DFT results

r2SCAN predicts that the recoil ejection of O from the surface of O/Al(110) at a coverage of 1.1 atoms/nm² (kick along the outward normal to the O atom, which has 3 O-Al bonds to the surface and is outermost, 0.90 nm² cell at 0 K) has a mean length of its O-Al bonds to the surface before the kick of 1.85 angstrom, a q_Bader of the kicked O (before the kick) of -1.77 e and a pre-recoil average Bader net charge of the aluminum atoms bonded to it of 0.68 e.